First-principles data

compound, symmetry, case, functional, E_vac − E_VBM [eV]
GaInN3Y (100) surface, P2_1, film thickness 10.6 Å, r2SCAN meta-GGA, 5.85